Calculated properties

r²SCAN predicts that Na2Cr2O3F2 (C2/m) has a total magnetic moment per atom of 0.67 μB/atom.

PET-OMAD-S (machine-learned potential) gives Au₂RbBr₃ (Cmcm, #63) an enthalpy of formation of -0.60 eV/atom.